Compound	Space group	Theory	Result
Li2ZrF6	P21/c	r²SCAN	average Li Bader charge 0.92 e; average Zr Bader charge 2.89 e; average F Bader charge -0.79 e
Al5Y9S21	R3	r²SCAN	elastic modulus c11 117 GPa; elastic modulus c12 35.4 GPa; elastic modulus c13 47.1 GPa; elastic modulus c33 104 GPa; elastic modulus c44 39.4 GPa; elastic modulus c14 0.0 GPa